Calculated properties

compound & space group & case & functional & remark & result \\
\hline
zincblende GaP & - & Zr replacing Ga, charge -1, spin 1, about Td symmetry, nucleus: Zr with 4 P at 2.51 to 2.52 Å, part of the defect and with the most spin & PBEsol on HSE06 geometries & not checked against measurements; a mean over unlike nuclei or directions & e²qQ/h (⁹¹Zr) 0.00 MHz \\
clean InAs(110) & - & surface As atom (bonded to 3 In, and to Si of the adsorbate; 0.3 Å below the adsorbate-free surface's top heavy atom) beside the adsorbed product of the step SiMe3(NMe2) → SiMe3* + NMe2*, at a coverage of 0.64/nm² & r2SCAN ΔSCF on r2SCAN+rVV10 geometries & its lab check passed, but had no case like this; the product may have lower forms & arsenic 3d5/2 core-electron binding energy shift (ΔCEBE) from the same level in the substrate 0.20 eV; initial-state contribution to the substrate-referenced arsenic 3d5/2 binding-energy shift -0.06 eV; final-state contribution to the As 3d5/2 core-level shift relative to the substrate peak 0.26 eV \\
transition state for the protolysis reaction HfI$_4$ + CH$_3$CH(CH$_3$)OH → Hf(CH$_3$CH(CH$_3$)O)I3 + HI in the gas phase & - & singlet PES & ωB97X-D3(BJ) & - & imaginary-mode wavenumber (magnitude) 543 cm⁻¹; sum of Hirshfeld charges on the atoms of the first reactant -0.02 e \\
amorphous ternary oxide containing gallium and zinc in a mole ratio of 1 to 5 & - & Zn atom (with a share of the trapped electrons; neighbours O at 1.89 and 1.93 Å; nearest metal Ga at 2.45 Å; 1.57 Å from the defect) at an O vacancy (charge 0; the missing O was bonded to 1 Ga and 2 Zn; nearest metals Zn at 1.6 Å, Zn at 1.6 Å, Ga at 1.6 Å, Zn at 3.2 Å and Zn at 3.4 Å) & r2SCAN & not checked against measurements; a learned potential made the glass; with the core hole its sign may differ & Zn 1s binding energy shift in the initial-state approximation, relative to the Zn mean in the pristine film 0.99 eV; ΔE$_B$(Zn 1s, initial state) with respect to the same site in the defect-free cell 1.02 eV \\
bare Ge(100) in the p(2×2) buckled-dimer reconstruction & - & N atom (in C2H6N; bonded to 2 C, and to Ge of the surface) of the adsorbed product of the step Ta(NMe2)5 → Ta(NMe2)4* + NMe2*, at a coverage of 0.78/nm² & r2SCAN on r2SCAN+rVV10 geometries & the product may have lower forms & ground-state partial charge on N from Bader analysis -1.25 e; Bader charge of N with the core hole (hole charge included) -1.20 e; Bader electrons gained by the adsorbate upon core-hole creation (overestimates the charge transfer) 0.31 \\
the product complex of the gas-phase ligand exchange HfH(CH3O)3 + SiH4 → HfH2(CH3O)2 + SiH3OCH3 & - & singlet & r2SCAN-D4//ωB97X-D3(BJ) & not checked against measurements & H − H(separated reactants) at 298 K 34.6 kJ mol⁻¹ \\
hexagonal Hf & P6$_3$/mmc & vacancy-mediated migration of Zr, substituting for Hf, as a complex with a vacant Hf site & r2SCAN & not checked against measurements & migration barrier in all three dimensions 1.08 eV; highest transition-state energy among the impurity hops, referenced to the ground-state impurity–vacancy complex 0.83 eV; solute–vacancy binding energy (positive = attractive) 0.05 eV \\
In-Ga-Zn oxide (amorphous, 1:1:2 metal atomic ratio) & - & O atom (bonded to 2 In and 1 Ga at 1.84 to 2.15 Å), sample 8, generated by quenching, no defect introduced & LAK on r2SCAN geometries & such values missed their lab check; a learned potential made the glass & ¹⁷O NMR quadrupolar coupling parameter C_Q 4.10 MHz \\
alpha-quartz SiO2 & P3221 & F on O's site next to Hf on Si's site, net spin 1 μB at charge 0 and 0 μB at charge -1, in a metastable form at charge 0 & HSE06 & one charge is never the lowest (negative U); it has rearranged away from the named sites; such values missed their lab check & Franck–Condon relaxation energy in charge state 0 after a vertical transition from charge state -1 1.92 eV; Franck–Condon relaxation energy in charge state -1 after a vertical transition from charge state 0 3.09 eV \\
free-standing (001) slab of antipolar orthorhombic (Pbca) HfO$_2$ with 6 cation layers & - & planes indexed in a 10.0 Å × 5.2 Å × 5.0 Å cell, no surface passivation, 2 substitutional Y (Hf site, 2nd cation layer) and 1 vacant O site per 52 Å² cell & r2SCAN on r2SCAN+rVV10 geometries & the same calculation in r2SCAN+rVV10 missed its lab check; includes a lasting rearrangement of the host; includes a move of the O vacancy to the surface; includes a rearrangement of a face with the dopants in the middle & Y segregation energy relative to the slab centre (negative if favourable) -0.360 eV per Y \\
Si$_{0.5}$Ge$_{0.5}$(100) with Si–OH and Ge–H on each dimer, the two orientations alternating along the row & - & recoil ejection of Si(OH) from the surface, kick along the outward normal to the group Si(OH) as a whole, which has 2 Si-Ge and 1 Si-Si bonds to the surface and whose Si lies 2.13 Å below the highest atom, 1.22 nm² cell at 0 K, one trajectory after a recoil of 8.098 eV & r2SCAN molecular dynamics & - & force on Si(OH) at 8.8 fs (positive back toward the surface) 3.38 eV/Å; force on Si(OH) at 19.3 fs (positive back toward the surface) 4.35 eV/Å; force on Si(OH) at 31.3 fs (positive back toward the surface) 2.30 eV/Å; force on Si(OH) at 46.3 fs (positive back toward the surface) 1.05 eV/Å; force on Si(OH) at 62.8 fs (positive back toward the surface) 1.08 eV/Å; force on Si(OH) at 80.8 fs (positive back toward the surface) 0.83 eV/Å \\
germanium interstitial in amorphous Ru$_{70}$Ta$_{30}$ & - & optimized from starting points in the largest free-volume pockets, avg. over sites & RPBE on r2SCAN geometries & not checked against measurements; a learned potential made the glass & solution energy relative to bulk Ge -0.43 eV \\
otherwise H-covered Si(110) & - & band of the umbrella of SiH3 bonded to Ge (mixed with the umbrella of SiH3 bonded to Si; one mode per cell) at the reacting site after the step Si2H6(g) → SiH3* + SiH3* (at two bonded surface atoms (bare Si and bare Ge)), 1.3 nm² cell & PBEsol & not checked against measurements; the product may have lower forms & IR band intensity per simulation cell (electric field along the surface normal) 2.5 km/mol \\
β-Si3N4(0001) with 6.0 F and 6.0 NH per nm² & - & etch step (*N)2SiF2 + FNO(g) → (*N)SiF3 + *N(NO) (FNO breaking the Si-N back bond; once the site has reacted with 1 HF; the site also has a dative bond to *NH2), 1.50 nm² cell & RPBE//r2SCAN+rVV10 & r2SCAN+rVV10 missed its lab check on barriers; a lower path may exist & forward barrier from the adsorbed state 1.21 eV; saddle-point energy relative to the separated-reactant asymptote 1.23 eV; back-reaction barrier -0.07 eV; overall E$_a$ (max. rise from any state to a later state) 1.30 eV \\
arsenic vacancy near the Al$_2$O$_3$/In$_{0.5}$Ga$_{0.5}$As(110) interface & - & 3.1 Å into the In0.5Ga0.5As from interface 1, the upper (110) face of In0.5Ga0.5As against Al2O3, at a site bonded to 2 Ga + 2 In, Fermi level at the VBM of In0.5Ga0.5As, against grey As & HSE06 & one site in one model; includes a wider rearrangement of the stack; not converged with the cell's size; not checked against measurements & formation energy (q = -1) 2.31 eV; formation energy (q = -2) 3.42 eV; formation energy (q = -3) 4.42 eV \\
amorphous ternary oxide containing gallium and zinc in a mole ratio of 1 to 2 & - & O atom (bonded to 4 Zn; 3.85 Å from the defect) at interstitial H (charge -1; as a hydroxyl; nearest metals Zn at 2.5 Å, Ga at 2.5 Å, Zn at 2.6 Å, Zn at 2.7 Å and Zn at 3.0 Å) & r2SCAN & such values missed their lab check; a learned potential made the glass; metals trap two of the electrons, and in HSE06 such forms are almost never as stable as charge +1; includes a lasting rearrangement of the glass & ¹⁷O NMR quadrupolar coupling parameter C_Q -1.63 MHz; asymmetry parameter η of the electric field gradient tensor 0.66 \\